Computed values

Gd3Al4CmO12 in No. 6 by r²SCAN → hole mass (at 5° from a) 2.3 m_e, hole mass (at 5° from the normal to the ab plane) 15 m_e, hole mass (along b) 26 m_e
Rb4H2S in No. 141 by r2SCAN+rVV10 → hole mass (in the ab plane) 20 m_e, hole mass (along c) 16 m_e
RbLuFeO3 in No. 63 by r2SCAN+U → hole mass (along c) 1.6 m_e, hole mass (along a) 2.2 m_e
CaAl4Si2O11 in No. 9 by r²SCAN → hole mass (at 10° from the normal to the ab plane) 1.6 m_e, hole mass (at 10° from a) 2.1 m_e, hole mass (along b) 2.2 m_e
YNbPd2Sn2 in No. 31 by r²SCAN → hole mass (along b) 0.70 m_e, hole mass (along c) 0.93 m_e, hole mass (along a) 1.3 m_e
HgTe in No. 62 by r2SCAN+rVV10 → hole mass (along b) 0.073 m_e, hole mass (along c) 0.51 m_e, hole mass (along a) 2.4 m_e [expt.: HgTe (F-43m): hole mass 0.5 m_e, hole mass 0.42 m_e]
Mg6NiCoO8 in No. 123 by r2SCAN+U → hole mass (in the ab plane) 2.7 m_e
CsYCrCl6 in C2 by r2SCAN+U+rVV10 → hole mass (at 16° from [10−1]) 39 m_e
Sc2(CN2)3 in No. 12 by r²SCAN → hole mass (at 2° from the normal to the ab plane) 0.64 m_e, hole mass (along b) 2.1 m_e, hole mass (at 2° from a) 10 m_e
Na3Tl3HgCl8 in No. 166 by r2SCAN+rVV10 → hole mass (in the ab plane) 3.2 m_e, hole mass (along c) 0.49 m_e
C19H14FN3O3 in No. 2 by r2SCAN+rVV10 → hole mass (along [111]) 11 m_e, hole mass (at 18° from a) 19 m_e, hole mass (at 7° from [01−1]) 38 m_e
Cd2SbP2I in No. 15 by r2SCAN+rVV10 → hole mass (at 10° from [101]) 0.62 m_e, hole mass (at 4° from [10−1]) 1.1 m_e, hole mass (along b) 1.7 m_e
LaMnInTe3 in Cmcm by r2SCAN+rVV10 → hole mass (along a) 0.34 m_e, hole mass (along b) 1.0 m_e, hole mass (along c) 1.1 m_e
BiFeO3 in No. 12 by r2SCAN+U → hole mass (along b) 1.3 m_e, hole mass (at 16° from the normal to the bc plane) 1.3 m_e, hole mass (at 16° from c) 6.5 m_e
Eu3MgTa2O9 in No. 164 by r²SCAN → hole mass (in the ab plane) 31 m_e
Ta2VO6 in P42/mnm by r2SCAN+U → hole mass (in the ab plane) 7.7 m_e, hole mass (along c) 4.6 m_e